DFT results

compound, space group, functional, formation energy [eV per atom]
intermetallic Ir2Rh3Al5, "P4/mmm, No. 123", DFT-r2SCAN, -1.1